DFT results

Ti(CH3)I3/γ-TiAl(110) (Al-terminated) / rev-vdW-DF2 / shortest bond from adsorbate Ti to surface Al: 2.75 Å / shortest bond from adsorbate Ti to surface Ti: 2.77 Å / shortest bond from adsorbate C to surface Al: 2.14 Å / shortest bond from adsorbate I to surface Al: 2.72 Å / Ti-C bond length within the adsorbate: 2.36 Å / longest C-H bond length within the adsorbate: 1.11 Å